We ran r2SCAN+rVV10 on the scheelite-type YVO4 (101) surface (I41/a) (13.7 Å thin film) and found that its E_vac − E_VBM is 6.2 eV.

We ran MS-PBEl on cubic PrAlO3 and found that its average DOS within approximately ±0.4 eV of the Fermi level is 0.807 states/eV per atom, its spin polarisation of the electronic states near the Fermi level is 100 % and its largest on-site spin moment is 1.895 μ_B.